Compound & Symmetry & System & Functional & Remark & Result \\
\hline
CaGeP2 & I-42d & - & r2SCAN meta-GGA & - & lowest Γ-point phonon frequency excluding acoustic modes (imaginary reported as negative) 62.09 1/cm \\
tetragonal AgAlGa$_4$S$_8$ & P-42m & on the lattice of AgGa4AlSe8 & r2SCAN meta-GGA & - & lowest Γ-point phonon frequency excluding acoustic modes (imaginary reported as negative) 39.89 1/cm \\
tetragonal AuHf & P4/nmm & - & r2SCAN meta-GGA & without LO-TO splitting & top zone-centre optical mode 162 1/cm \\
orthorhombic tin monoselenide & Fmm2 & at 4 GPa & rVV10 & - & maximum first-shell bond length around selenium 2.972 Å; volume strain ε$_V$ -10.04 % \\
KLi3AgNBr2 & R3m & - & HSE06 hybrid DFT & - & conduction-band effective mass 0.09 m₀ \\
monoclinic CaPZn & C2/m & +2% uniaxial strain along [010] & DFT (PBEsol) & - & lowest Γ-point phonon frequency excluding acoustic modes (imaginary reported as negative) 123.7 1/cm \\
Ge5SnS5Te & P3m1 & - & HSE06 hybrid DFT & doubtful: it relaxed to a cell whose proportions differ from the given one's by over 8% & lowest Γ-point phonon frequency excluding acoustic modes (imaginary reported as negative) -51.35 1/cm \\
tetragonal silver zinc phosphate & I-4 & +0.8% biaxial strain in the (001) plane & revM06 & - & calculated energy gap 5.79 eV \\
monoclinic InSbSeTe$_2$ & C2/m & - & HSE06+D3(BJ) & doubtful: the gap is so narrow that the bands may be crossed or inverted & calculated direct gap E$_g$,dir 0.186 eV \\
rhombohedral GaLaNiPt & R3m & - & HSE06 hybrid DFT & - & DOS within ~0.2 eV of E$_F$ 0.486 states/eV per atom; mean Fermi speed 5.539 10⁵ m/s \\
Cs2CaCd2S4 & C2/m & -1.2% uniaxial strain along [100] & DFT (PBEsol) & - & atomic volume 27.8 Å³/atom \\
orthorhombic BGa$_3$In$_2$Sb$_6$ & Pmm2 & - & PET-OMat-S (machine-learned potential) & without LO-TO splitting & top zone-centre optical mode 443 1/cm \\
cubic AgMg$_2$Pd & Fm-3m & - & HSE06 hybrid DFT & - & calculated energy gap 0.00 eV \\
chalcopyrite zinc germanium arsenide & I-42d & -2% uniaxial strain along [100] & PBEsol+D3(BJ) & - & E$_{strain}$ 1.993 meV per atom; uniaxial tensile stress (negative in compression) -1.415 GPa \\
tetragonal AlCo$_2$Ni & P4/mmm & - & AM05+SOC & - & magnetic moment per atom 0.69 μB per atom \\
rhombohedral Al$_2$Ga$_2$P$_3$Sb & R3m & - & DFT-LDA & - & bulk modulus 76 GPa \\